Calculated properties

According to PBE, Fe<sub>2</sub>Co<sub>2</sub>N (P4/mmm) (-3.6% biaxial strain in the (001) plane, other dimensions held) has a mean distance to the nearest neighbour of 1.978 Å, a shortest distance from Co to its first shell of neighbours of 1.842 Å and a longest distance from Co to its first shell of neighbours of 2.592 Å.

According to SevenNet-0 (machine-learned potential), HfZr2SiO8 (I-4) (remark: without LO-TO splitting) has a highest zone-center phonon frequency of 792 cm-1.